Calculations on the Cd_Al defect in alpha-AlRbF₄ (P4/mbm, tetragonal) (1 out of 4) with MACE-MPA-0+D3(BJ) (machine-learned potential) yield a substitution energy of 8.1 eV.